Computed values

zinc-blende InP (F-43m), Mo on In's site, net spin 2 μB at charge +1 and 1 μB at charge 0; HISS (remark: such values missed their lab check); Franck–Condon energy EFC in final charge state +1, from the ground-state geometry of initial charge state 0 0.11 eV; Huang-Rhys parameter for charge state +1, from the relaxed geometry of charge state 0 5.0; effective phonon energy ħΩ in charge state +1, along the +1/0 configuration coordinate 18 meV; Franck–Condon energy EFC in final charge state 0, from the ground-state geometry of initial charge state +1 0.11 eV; Huang-Rhys parameter for charge state 0, from the relaxed geometry of charge state +1 5.0; effective phonon energy ħΩ in charge state 0, along the +1/0 configuration coordinate 19 meV
t-Hf0.25Zr0.75O2:Al (P42/nmc) with 6.25% Al on the cation sublattice and 1.56% charge-compensating V_O on the O sublattice, unstressed, disorder represented by a single Zr23Hf7Al2O63 quasirandom cell; r2SCAN (remark: the same calculation in r2SCAN+rVV10 missed its lab check); relative energy with respect to the ferroelectric Pca2_1 phase 7.9 meV per formula unit